Compound; Space group; System; Theory; Remark; Result
alpha-cristobalite SiO2 (101) surface carrying 4.9 × 10¹⁴ single silanols/cm²; -; "band of the rock of CH2 bonded to C and O (mixed with the bend of OH bonded to C and Hf; skeletal bend at OH bonded to C and Hf; the 3rd highest in wavenumber of 3 such; one mode per cell) at the reacting site after the step O-HfCl3* + glycol → O-HfCl2(OCH2CH2OH)* + HCl (earlier: HfCl4 binds at O-H and loses Cl as HCl), 1.6 nm² surface cell"; rev-vdW-DF2; "not checked against measurements; the product may have lower forms"; infrared intensity (per cell, field normal to the surface) 1.0 km/mol
zinc-blende AsGa; -; Ga antisite on the As site adjacent to a Ga antisite on the As site, charge 0, spin 1, about Cs symmetry, nucleus: As with 4 Ga at 2.45 to 2.47 Å, 3.91 Å from the atom with the most spin; DD-PBE0 on HSE06 geometries; "the ground state is unsure; the isotropic part lacks core polarization"; "isotropic ⁷⁵As hyperfine coupling a 32.1 MHz; axial ⁷⁵As hyperfine coupling b (A∥ = a + 2b) -10.5 MHz"
gaseous SnCl3(NSi2H6); -; name: trichloro(disilylamido)tin; G0W0@ωB97X-D3(BJ)//ωB97X-D3(BJ); not checked against measurements; "binding energy of occupied level 8 (counted from the highest, with levels of like energy grouped) 14.3 eV; binding energy of occupied level 9 (counted from the highest, with levels of like energy grouped) 14.6 eV; binding energy of occupied level 10 (counted from the highest, with levels of like energy grouped) 16.9 eV; binding energy of occupied level 11 (counted from the highest, with levels of like energy grouped) 18.1 eV; binding energy of occupied level 12 (counted from the highest, with levels of like energy grouped) 18.9 eV; binding energy of occupied level 13 (counted from the highest, with levels of like energy grouped) 25.2 eV"
zinc-blende AlAs; -; H at an interstitial site, total magnetization (μB): 0 for q = +1, 1 for q = 0; HISS; "one charge is never the lowest (negative U); one vibration describes it poorly; from an extrapolated curve; such barriers missed their lab check, and real ones can be far lower"; classical capture barrier from the configuration-coordinate curves (electron capture at charge +1) 0.14 eV
gaseous TeH(OtBu); -; name: (tert-butoxo)hydridotellurium; ωB97M-V//ωB97X-D3(BJ); -; "Te 5p share of the extra electron's orbital in the relaxed anion 64 %; O 2p share of the extra electron's orbital in the relaxed anion 25 %; root-mean-square radius of the extra electron's orbital in the relaxed anion 2.1 Å"
wurtzite AlN; P63mc; Ru replacing Al, Q = +2, S = 1/2, point group ~Cs; PBEsol on HSE06 geometries; -; "net spin on all the Al atoms 0.08 electrons; net spin on all the N atoms 0.34 electrons; net spin on all the Ru atoms 0.58 electrons"
amorphous oxide of Ga and Zn in the atomic ratio 1:2; -; "O atom (bonded to 1 Ga and 3 Zn; 3.74 Å from the defect) at an O vacancy (charge +2; the missing O was bonded to 4 Zn; nearest metals Zn at 1.9 Å, Zn at 2.1 Å, Zn at 2.4 Å, Zn at 3.0 Å and Zn at 3.3 Å)"; DFT-r2SCAN; "such values missed their lab check; a learned potential made the glass"; "quadrupole coupling C_Q of ¹⁷O 3.41 MHz; field-gradient asymmetry η 0.58"
reaction NiCp(NO)* → Ni(cyclo[CCHCHCHCH])(NO)* + H* on Ni-terminated δ-Ni2Si(100) (axes b < a < c) precovered with 15.3 Si per nm²; -; supercell area of 1.05 nm²; rev-vdW-DF2; "this method missed its lab check on clean surfaces' barriers; a lower path, on which other bonds change too, may exist"; "activation barrier from the adsorbed reactant 2.34 eV; energy of the transition state relative to the gas-phase reactant -0.22 eV"